First-principles data

Compound	System	Method	Remark	A_iso(⁶⁹Ga) [MHz]	b(⁶⁹Ga) (axial hf term, A∥ = a + 2b) [MHz]
GaN (gallium nitride)	substitutional boron impurity at the gallium site paired with a substitutional iron impurity at the gallium site, charge 0, spin 5/2, about C1 symmetry, nucleus: Ga with 4 N at 1.94 to 1.95 Å, 3.22 Å from the atom with the most spin	DD-PBE0 on HSE06 geometries	the isotropic part lacks core polarization	7.62	1.06
beta-gallium oxide	substitutional vanadium impurity at the gallium site, charge +1, spin 1/2, on the Ga site with 6 O at a mean 2.00 Å, about Cs symmetry, nucleus: Ga with 6 O at 1.92 to 2.15 Å, 3.15 Å from the atom with the most spin, mean of 2 alike	PBEsol on HSE06 geometries	the isotropic part lacks core polarization	6.61	0.59
GaP (gallium phosphide)	substitutional germanium impurity at the phosphorus site, charge 0, spin 1/2, about C1 symmetry, nucleus: Ga with 3 P at 2.36 to 2.37 Å and 1 Ge at 2.38 Å, 2.38 Å from the atom with the most spin	PBEsol on HSE06 geometries	sensitive to the k-mesh; the isotropic part lacks core polarization	-27.4	-0.74
GaAs (gallium arsenide)	substitutional carbon impurity at the arsenic site paired with a gallium antisite on the arsenic site, charge 0, spin 1/2, about Cs symmetry, nucleus: Ga with 4 As at 2.45 to 2.46 Å, 6.17 Å from the atom with the most spin, mean of 2 alike	hybrid DFT (HSE06)	probably depends on the cell's size; the isotropic part lacks core polarization	14.1	6.17